Computed values

B3LYP-D4/C-PCM with no outer waters predicts that [FeF3(OH)(H2O)2]- in aqueous media (distorted octahedral, sextet) has a shortest bond length from Fe to F of 1.909 Å, a longest bond length from Fe to F of 1.918 Å, a bond length from Fe to hydroxide of 1.909 Å, a shortest bond length from Fe to water of 2.280 Å and a longest bond length from Fe to water of 2.311 Å.

r2SCAN+rVV10 gives the reaction SiMe3(OMe) → SiMe3* + OMe* (SiMe3(OMe) = methoxytrimethylsilane) on amorphous Al2O3 with 7.2 OH/nm² (in-plane cell area 1.11 nm²) (remark: this method missed its lab check on barriers; one patch of a glass that a learned potential made; the slab has a lower form) an activation barrier (from the adsorbed state) of 1.12 eV and a transition-state energy (relative to the separated reactants) of -0.06 eV.

r2SCAN+rVV10 predicts that the reaction C2H4(g) → C2H4* (addition to dangling bonds; one C atom bonds to each site) at the two atoms of one dimer (bare Si and bare Si) on clean Si(001)-2×1 (2.36 nm² cell) has a length of the new C-Si bond in the product (shorter of two) of 1.93 Å and a length of the new C-Si bond in the product (longer of two) of 1.94 Å.

HSE06 on r2SCAN geometries predicts that heavily doped InGaZnO4 (R3m) in which 1.4×10²¹ antimony atoms per cm³ replace 11.1% of the indium atoms (crystal with separate Ga and Zn layers, neutral dopants in a periodic supercell, undoped r2SCAN lattice parameters, without SOC) (remark: not checked against measurements; one dopant per cell can't show mixed charge states) has a number of free carriers per dopant in the host's bands of 0.00.